At the r2SCAN+rVV10 level, K3Ag3P2 (#166) shows a ΔEf of -0.39 eV per atom.
According to r2SCAN+rVV10, ZnIn2Te4 (#111) has a ΔEf of -0.47 eV per atom.
According to r2SCAN, Rb3TaO4 (#8) has a ΔEf of -2.35 eV per atom.
At the r2SCAN+rVV10 level, CaTl5PbH (#129) shows a ΔEf of -0.19 eV per atom.
According to r2SCAN, LiSi2P3 (Imm2) has a ΔEf of -0.38 eV per atom.
At the r2SCAN level, Na2ZnGaH2 (#160) shows a ΔEf of -0.15 eV per atom.
According to r2SCAN+D4, CuScCl4 (Pc) has a ΔEf of -1.82 eV per atom.
According to r2SCAN, BaPbTi2O6 (#107) (no spin) has a ΔEf of -2.97 eV per atom.
According to r2SCAN, ZrZnGa (#129) has a ΔEf of -0.52 eV per atom.
At the r2SCAN+D4 level, SbSCl (C2/m) shows a ΔEf of -0.65 eV per atom.
According to r2SCAN, Sr2LaAlO5 (#69) has a ΔEf of -3.32 eV per atom.
According to r2SCAN+D4, WOCl4 (#79) has a ΔEf of -1.43 eV per atom. Experiment gives it a formation enthalpy of -161.7 kcal/mol.
At the r2SCAN level, Li3Ga2 (#166) shows a ΔEf of -0.35 eV per atom.
At the rev-vdW-DF2 level, IrTe3 (P-31m) shows a ΔEf of -0.16 eV per atom.
According to HSE06, La2Cu2O2SeS (P4mm) has a ΔEf of -2.21 eV per atom.
At the r2SCAN+rVV10 level, K2TlTaS4 (Cmc21) shows a ΔEf of -1.24 eV per atom.
At the r2SCAN level, NaCoGe (#129) (no spin) shows a ΔEf of -0.10 eV per atom.
According to r2SCAN+rVV10, SbIO6 (Pn-3) has a ΔEf of -0.71 eV per atom.
According to r2SCAN, Na5Y4Si4O16F (#82) has a ΔEf of -3.20 eV per atom.
At the r2SCAN level, ThAu2Si2 (#139) shows a ΔEf of -0.57 eV per atom.
According to PBE, YAu2Si2 (#139) has a ΔEf of -0.57 eV per atom.
According to r2SCAN, B11 TiAu (P4/nmm) has a ΔEf of -0.47 eV per atom.
According to PBEsol, YPd2Be3 (Pmmm) has a ΔEf of -0.48 eV per atom.
At the PBEsol level, Ba2Sr2Sn3Si (#44) shows a ΔEf of -0.64 eV per atom.
At the r2SCAN+rVV10 level, Be2(BO3)(OH)·H2O (#1) shows a ΔEf of -2.16 eV per atom.
At the r2SCAN+rVV10 level, KNi2Se2 (#139) shows a ΔEf of -0.63 eV per atom.
According to r2SCAN, KNb4O6 (#123) has a ΔEf of -2.48 eV per atom.
At the r2SCAN+rVV10 level, AgReO4 (#62) shows a ΔEf of -1.39 eV per atom. Experiment gives AgReO4 (I41/a) a formation enthalpy of -736.38 kJ/mol, or -1.272 eV/atom.
At the r2SCAN+rVV10 level, SrHf2N3 (#164) shows a ΔEf of -1.81 eV per atom.
At the r2SCAN level, LiThCuAs2 (#156) shows a ΔEf of -0.97 eV per atom.
According to r2SCAN, NbMoGe4 (P4/mmm) has a ΔEf of -0.17 eV per atom.
According to r2SCAN+rVV10, Ba2Cd2SbAs2 (C2/m) has a ΔEf of -0.94 eV per atom.